With r²SCANh, we obtain for a neutral In-on-Al antisite (site 1 of 2) in InAl2GaS6 [No. 146] (supercell of 30 atoms) a calculated widest band gap in the vicinity of the Fermi level of 2.847 eV and a calculated energy gap between occupied and unoccupied states of 2.847 eV.

Calculations on Ga replacing Si (site 6 of 7) in GeSi7C8 [No. 156] (14.3% Ga doping) with PBE+D3(BJ) yield a calculated widest band gap in the vicinity of the Fermi level of 0.773 eV and a calculated energy gap between occupied and unoccupied states of 0.000 eV.

With HSE, we obtain for C substituting for N in Ge3N4 [I-43d] (1 in 16) a calculated widest band gap in the vicinity of the Fermi level of 2.381 eV, a calculated energy gap between occupied and unoccupied states of 2.381 eV, a total magnetic moment per cell of 1 Bohr magnetons and a maximum local spin moment of 0.407 Bohr magnetons.

In experiments on undoped SnSe2 (P-3m1), the band gap is 1.0 eV. Calculations on Bi replacing Sn in CdI2-type tin diselenide (1 out of 9) with PBE+D3 yield a calculated widest band gap in the vicinity of the Fermi level of 0.656 eV and a calculated energy gap between occupied and unoccupied states of 0.000 eV.